Simulation summary

We ran PET-OMAD-S (machine-learned potential) on ε-iron monosilicide (space group P2_13) and found that its lowest optical phonon at the zone centre (negative if imaginary) is 198.7 cm⁻¹.
We ran GGA-PBE on InGaSb2 (space group P3m1) and found that its lowest optical phonon at the zone centre (negative if imaginary) is 29.82 cm⁻¹.
We ran r²SCAN on MoWO6 (space group P4/mmm) and found that its lowest optical phonon at the zone centre (negative if imaginary) is -425.5 cm⁻¹.
When Si5C3Ge2 (space group Imm2) is calculated with PET-MAD-S 1.6 (machine-learned potential), the lowest optical phonon at the zone centre (negative if imaginary) is 115.9 cm⁻¹.
We ran MACE-MPA-0 (machine-learned potential) on CdS (space group P63mc) (on the lattice of CdSe) and found that its lowest optical phonon at the zone centre (negative if imaginary) is 46.18 cm⁻¹.
When 2H-SiC (space group P63mc) is calculated with LDA, the lowest optical phonon at the zone centre (negative if imaginary) is 264.5 cm⁻¹.
We ran MACE-MPA-0 (machine-learned potential) on Cd2PI (space group P3m1) (+3% uniaxial strain along [11-20], other dimensions held) and found that its lowest optical phonon at the zone centre (negative if imaginary) is 30.57 cm⁻¹.
We ran GGA-PBE on Ga2AlP3 (space group Imm2) and found that its lowest optical phonon at the zone centre (negative if imaginary) is 101.5 cm⁻¹.
We ran GGA-PBEsol on Sr2ZrSnO6 (space group Fm-3m) and found that its lowest optical phonon at the zone centre (negative if imaginary) is -166.4 cm⁻¹.
We ran PET-MAD-S 1.6+D3(BJ) (machine-learned potential) on Al4TeSe2S (space group P3m1) (on the lattice of Ga4TeSe2S) and found that its lowest optical phonon at the zone centre (negative if imaginary) is 24.56 cm⁻¹.
When spinel Mg2VO4 is calculated with MACE-MPA-0 (machine-learned potential), the lowest optical phonon at the zone centre (negative if imaginary) is 185.4 cm⁻¹.
We ran SCAN on a free-standing 2D crystal of C (carbon) and found that its lowest optical phonon at the zone centre (negative if imaginary) is 856.5 cm⁻¹.